Calculated properties

| compound | space group | system | method | Co-Si bond length (most elongated bond) at an average linear strain of 10% [Å] | Co-Si bond length (most elongated bond) at an average linear strain of 12% [Å] | Co-Si bond length (most elongated bond) at an average linear strain of 14% [Å] | Co-Si bond length (most elongated bond) at an average linear strain of 16% [Å] | Co-Si bond length (most elongated bond) at an average linear strain of 18% [Å] |
|---|---|---|---|---|---|---|---|---|
| CoSi2 | Fm-3m | fluorite-type structure, in hydrostatic tension | DFT-r2SCAN | 2.531 | 2.577 | 2.623 | 2.669 | 2.715 |